compound  case  method  remark  segregation energy from its most stable site in bulk Rh (negative if bound) (most stable site) [eV]
H at the Σ5 (210)[001] symmetric tilt grain boundary in fcc Rh  1.24 solute atoms per nm²  PBEsol  the same calculation in r2SCAN missed its lab check  -0.47